Simulation summary

At the r2SCAN ΔSCF on r2SCAN+rVV10 geometries level, a surface Ga atom (bonded to 3 N, and to O of the adsorbate; 0.1 Å above the adsorbate-free surface's top heavy atom) beside reacted H2O (split into OH (on Ga) and H (on N)) on clean (10-10) surface of GaN (adsorption density 1.01 nm⁻²) (remark: its lab check passed, but had no case like this; other products may be lower) shows an EB(Ga 2p3/2) − EB(substrate Ga 2p3/2) of 0.15 eV, a ΔBE_initial(Ga 2p3/2) vs. substrate peak of -0.31 eV and a final-state contribution to the Ga 2p3/2 core-level shift relative to the substrate peak of 0.46 eV.
At the PBEsol ΔSCF on r2SCAN+rVV10 geometries level, a surface Ga atom (bonded to 4 O, and to N of the adsorbate; 0.8 Å below the adsorbate-free surface's top heavy atom) beside intact adsorbed Hf(NEtMe)4 on amorphous InGaZnO4 with 6.9 OH per nm² (coverage 0.43 per nm²) (remark: its lab check passed, but had no case like this; one small patch, and a learned potential made the glass; the surface is metastable, as it has a lower form; at best metastable, as a reacted form is lower) shows an EB(Ga 2p3/2) − EB(substrate Ga 2p3/2) of 0.07 eV.
At the r2SCAN ΔSCF on r2SCAN+rVV10 geometries level, a surface Ga atom (bonded to 3 O, and to Cl of the adsorbate; 0.1 Å below the adsorbate-free surface's top heavy atom; Ga-O 1.81 to 1.87 Å, Ga-adsorbate Cl 2.31 Å) beside reacted SiMe3Cl (split into C3H9Si (on O) and Cl (on Ga)) on clean β-Ga2O3(010) surface (adsorption density 0.73 nm⁻²) (remark: its lab check passed, but had no case like this; the surface is metastable, as it has a lower form; other products may be lower) shows an EB(Ga 2p3/2) − EB(substrate Ga 2p3/2) of 0.89 eV, a ΔBE_initial(Ga 2p3/2) vs. substrate peak of 0.96 eV and a final-state contribution to the Ga 2p3/2 core-level shift relative to the substrate peak of -0.07 eV.